DFT results

Task: estimate the DFT-PBEsol result for V₄GePN₂ (P-6m2).
Answer: single-crystal elastic constant C33 356.8 GPa, single-crystal elastic constant C44 136.9 GPa, ν_VRH 0.292, isotropic aggregate V_P 7.612 km/s, transverse elastic wave velocity in the polycrystal 4.125 km/s and elastic Debye temperature θ_D 615.6 K

Task: estimate the r²SCAN+D4 result for BaCaOS (P63mc).
Answer: static k value 9

Q: What does DFT-PBEsol give for SnGeSi₂O₈ (Cmmm)?
A: The average electron effective mass is 0.30 mₑ.

Q: What does HSE03 give for CuAl2-type diiron boride (pressure: 16 GPa)?
A: The net magnetization is 1.7 μ_B/atom.
Experiment gives Fe2B (CuAl2 type, I4/mcm) at ambient pressure a saturation moment per atom of 1.27 μB.

Task: estimate the HSEsol result for Ta4CuNi2 (Cmmm).
Answer: calculated VBM–CBM gap 0.0 eV

Q: What does rev-vdW-DF2 give for Ti₅In (P4/mmm)?
A: The calculated VBM–CBM gap is 0.0 eV.

Q: What does DFT (r2SCAN) give for LiCa2NTe (P4/mmm)?
A: The average electron effective mass is 0.32 mₑ.

Task: estimate the MS2 result for Ca2SnS3 (Immm) (remark: doubtful: it includes the strain energy of another functional's geometry).
Answer: formation energy per atom -1.7 eV atom⁻¹

Q: What does optPBE-vdW give for Zr6WPt (I4/mmm) (at 3 GPa)?
A: The mean atomic volume is 20 Å3/atom.

Task: estimate the hybrid DFT (HSE06) result for Mo₂IrSi₃ (P4/mmm).
Answer: DOS within ~0.2 eV of E_F 0.497 states/eV per atom

Q: What does r²SCAN+D3(BJ) give for Ag4I3Br (I-42m)?
A: The formation energy per atom is -0.5 eV atom⁻¹.

Q: What does DFT-PBEsol give for CsZnSbBr₅Cl (P1)?
A: The mean atomic volume is 37 Å3/atom.